First-principles data

LiScBa₂O₄ (P4/mmm, #123) by DFT (PBEsol) → frequency of the lowest Γ-point optical mode (negative values denote imaginary frequencies) 68.43 cm^-1, ε∞ (isotropic average) 4.363, orientationally averaged refractive index in the long-wavelength limit 2.089, signed birefringence (nε − nω) -0.120
HfZn₆O₈ (Fm3̄m, #225) by optPBE-vdW → direction-averaged hole mass mh (harmonic mean) 0.925 mₑ, G_Hill 49.08 GPa, E_VRH 131.1 GPa, single-crystal elastic constant C11 174.9 GPa, single-crystal elastic constant C12 112.1 GPa
Zn₆Ti₂Sc (P6/mmm, #191) by LAK (remark: doubtful: it includes the strain energy of another functional's geometry) → E_form -0.2 eV/atom
Cd2HgZnS4 (R3m) by HLE17 → calculated min. direct gap 1.547 eV